Simulation summary

With transition-state theory on optB88-vdW//r2SCAN+rVV10 (no better than guessing on published processes), we obtain for the initial uptake of Mo(CO)6 after the inhibitor bis(dimethylamino)dimethylsilane (100 Pa; a full layer wherever it stays) on bare Mo(110) vs. a-SiO$_{2}$ (4.1 OH/nm²) (precursor pressure of 10 Pa) (remark: r2SCAN+rVV10 missed its lab check on sticking probabilities; first steps on ideal surfaces, not a film's selectivity; one patch of a glass that a learned potential made; the slab has a lower form; this approach missed its lab check on selectivity; uptake on Mo(110) is rough; uptake on SiO2 may be too high) a log10 of the uptake rate on Mo(110) over that on SiO2 (150 °C) of 6.5, a log10 of the uptake rate on Mo(110) over that on SiO2 (250 °C) of 4.9 and a log10 of the uptake rate on Mo(110) over that on SiO2 (350 °C) of 3.8.